Calculated properties

| Crystal | Symmetry | Case | Method | Remark | net magnetic moment μ [μB per atom] |
|---|---|---|---|---|---|
| Mn2 O4 Y1 | C2/c, No. 15 | +2% isotropic strain within the (001) plane | DFT-PBE | not the ground state | 1.3 |
| Cr2 Mo1 Nb1 P4 | Pm, No. 6 | external pressure of 6 GPa | DFT-PBEsol | - | 0.2 |